Simulation summary

## gaseous CuC10H21N2 in the saturated vapor over solid Cu2(C10H21N2)2 (C10H21N2 has SMILES CCC(C)N=C(C)[N-]C(C)CC), molecular crystal, SG C2/c, 2 f.u./primitive cell, disordered structure treated as ordered
rev-vdW-DF2 results
remark: this method missed its lab check on differences between like compounds; melting and decomposition are ignored; this method overstates metal-organics' vapor pressures, on average over tenfold; the crystal's structure is less sure, from a coarse mesh; a very soft mode may overstate the entropy and pressure; this functional's sublimation energies depend on the pseudopotentials
mole fraction x at the 1 Torr vapor-pressure temperature: 2.2e-17

## first transition state in the aqueous cleavage of the Si-Si bond of Si(OH)3-SiH3 (a cluster model of silicon) by HF2⁻, 3 further explicit waters, etchant at 1 mol/L, associative path; at this point: Si-F forms
ωB97M-V/SMD//B3LYP-D4 results
Si(central)–Si(leaving) Wiberg index: 0.89
intrinsic atomic orbital partial charge on the central silicon atom: 1.55 e
leaving-silicon IAO charge: 0.28 e
WBI of the forming Si–F bond: 0.17

## pseudomorphic Al/Fe(100)
r²SCAN+rVV10 results
remark: this method missed its lab check on wetting
layer 1 addition energy per atom, relative to the equilibrium bulk metal (negative: wets): -0.93 eV
layer-resolved formation energy per atom, ML 2, relative to unstrained bulk metal: 0.04 eV
layer-resolved formation energy per atom, ML 3, relative to unstrained bulk metal: 0.08 eV
difference in surface energy between the 1 ML-covered and clean substrate, film atoms referenced to the bulk metal: -1.83 J m-2
binding energy per atom of the first monolayer relative to free atoms (positive = bound): 4.67 eV
overlayer-to-subsurface energy difference per atom, E_sub − E_surf, for the first ML capped by one substrate layer: 0.75 eV

## gaseous B(PH3), name: (phosphine)boron
PBE0-D3(BJ)//ωB97X-D3(BJ) results
remark: not checked against measurements; a ground state's spin is unsure
first vertical ionization energy: 7.26 eV
adiabatic ionisation energy: 7.01 eV
electron affinity at the fixed neutral geometry: 0.51 eV
EA_adiab: 0.87 eV

## hydroxylated monoclinic HfO2(-111), with 2.3 terminal OH and 2.3 bridging OH per nm², after adsorbing 4.6 HCl per nm², removal of one surface atom as H2O(g), 1.31 nm² cell
RPBE//r²SCAN+rVV10 results
remark: not checked against measurements; an upper bound
minimum removal energy over the sites sampled, any ligands coming from the surface: 0.70 eV

## N/RhSi(010), MnP-type substrate, one adsorbed N atom per cell, slab supercell with a 142 Å² surface area per side
r²SCAN results
average Rh-N bonding distance, added atoms to substrate atoms: 2.35 Å
average Si-N bonding distance, added atoms to substrate atoms: 1.76 Å

## peroxo defect of charge +2 arising from hole self-trapping in noncrystalline Ga-Zn oxide (Ga:Zn molar ratio 5:1), localized within a few Å of an O site at the valence band maximum, originally coordinated by one Ga (1.81 Å) and two Zn (1.88, 1.96 Å)
DD-PBE0 results
remark: a learned potential made the glass; not checked against measurements, and a related check on crystals missed; one site in one model
E_CBM - E(+2/0): 3.32 eV
E(+2/0) - E_VBM: 1.36 eV

## SiO2(101) (α-cristobalite, single SiOH: 4.9 nm⁻²), N atom (in C9H27N3Sn; bonded to 2 C and Sn) of reacted Sn(iPr)(NMe2)3 (turned into C9H27N3Sn (with H2 from the slab, on O)), coverage = 0.61/nm2
PBEsol ΔSCF on r²SCAN+rVV10 geometries results
remark: not checked against measurements; other products may be lower
core-level N 1s binding-energy shift (relative to N bonded to 2 C and Sn in gaseous Sn(iPr)(NMe2)3): 0.76 eV